{"formula": "cassiterite (tin(IV) oxide)", "case": "(001) biaxial strain, ε = -0.8%", "xc": "PBE+rVV10L", "directionally averaged hole effective mass (harmonic mean) [m₀]": 1.393}
{"formula": "TaHf₂N₃", "sg": "No. 187", "xc": "PBEsol", "density [g/cm^3]": 14.20, "average distance from each atom to its closest neighbor [Å]": 2.239, "lattice parameter a [Å]": 3.009, "lattice constant c [Å]": 8.647, "average of the 6 shortest interatomic distances from the Hf site [Å]": 2.278}